DFT results

Task: estimate the transition-state theory on r²SCAN+rVV10 (no better than guessing on published processes) result for the initial uptake of HfI4 with no inhibitor on clean W(110) vs. amorphous SiO₂ with 4.1 OH/nm² (precursor pressure at the surface 10 Pa) (remark: this method missed its lab check on sticking probabilities; first steps on ideal surfaces, not a film's selectivity; one patch of a glass that a learned potential made; the reference surface relaxed to a lower form; the slab has a lower form; this approach missed its lab check on selectivity; uptake on W(110) may be too high).
Answer: orders of magnitude by which uptake on W(110) is faster than on SiO₂ at 150 °C 0.0, orders of magnitude by which uptake on W(110) is faster than on SiO₂ at 250 °C 0.0 and orders of magnitude by which uptake on W(110) is faster than on SiO₂ at 350 °C 0.0